Calculated properties

transition-state theory on PBEsol run on a single Ru adatom on one layer of pseudomorphic Zn on Cu(100) (remark: not checked against measurements; the adatom is metastable, as it's lower once it enters or rearranges the surface; the adatom is partly embedded, or the surface buckles under it; functionals disagree on its spin; the added element's arrangement is assumed; the prefactor is assumed, and may be tenfold off) finished: k_ex per path, adatom ↔ surface atom (T = 25 °C) = 5200 s⁻¹, k_ex per path, adatom ↔ surface atom (T = 100 °C) = 430000 s⁻¹, k_ex per path, adatom ↔ surface atom (T = 250 °C) = 7.3e+07 s⁻¹, k_ex per path, adatom ↔ surface atom (T = 400 °C) = 1.3e+09 s⁻¹